Calculated properties

Within PW91, a (110) slab of Nb₂RhGa (Pmmm, no. 47) (t_film = 9.3 Å) is found to have a mean density of states in a window of roughly ±0.2 eV centred on EF of 0.703 states/eV per atom.
Within PBEsol, hcp Tc is found to have a mean density of states in a window of roughly ±0.2 eV centred on EF of 0.971 states/eV per atom.
Within PBE, the (100) surface of Zr6CN5 (C2/m) (9.8 Å film) (remark: doubtful: the k-mesh, or the interpolation on it, may be too coarse) is found to have a mean density of states in a window of roughly ±0.2 eV centred on EF of 0.377 states/eV per atom.
Within PBE, a thin (110)-oriented layer of Al₂Cu (ca. 12 Å thick, outermost aluminum exchanged for tin) is found to have a mean density of states in a window of roughly ±0.2 eV centred on EF of 0.315 states/eV per atom.
TiNiGe₂ (Pmn2₁, no. 31) was studied in r²SCAN, where its mean density of states in a window of roughly ±0.2 eV centred on EF equals 0.434 states/eV per atom.
A thin (001)-oriented layer of Zr₂Ag (ca. 12 Å thick, outermost zirconium exchanged for hafnium) was studied in r²SCAN, where its mean density of states in a window of roughly ±0.2 eV centred on EF equals 1.446 states/eV per atom.
A freestanding sheet of Hg₂PI (R3m, no. 160) (layer number N = 1) was studied in vdW-DF-cx, where its mean density of states in a window of roughly ±0.2 eV centred on EF equals 0.034 states/eV per atom.
A sheet of VSnSe4 (C2/m) (1 layer) was studied in LDA, where its mean density of states in a window of roughly ±0.2 eV centred on EF equals 0.447 states/eV per atom and its largest single-site spin moment (m_max) equals 0.036 μ_B.
Within PBE, Pt2GeSi (P21/m) is found to have a mean density of states in a window of roughly ±0.2 eV centred on EF of 0.264 states/eV per atom.
Within r²SCAN, a (100) slab of orthorhombic OsB₂ (t_film = 8.7 Å) is found to have a mean density of states in a window of roughly ±0.2 eV centred on EF of 0.231 states/eV per atom.
Within PBEsol, a (110) slab of CuZnO₂ (Pmma, no. 51) (t_film = 6.0 Å) is found to have a mean density of states in a window of roughly ±0.2 eV centred on EF of 0.454 states/eV per atom.
Within PBEsol, anti-NiAs-type NbN is found to have a mean density of states in a window of roughly ±0.2 eV centred on EF of 0.310 states/eV per atom and an average Fermi velocity of 4.188 10⁵ m/s.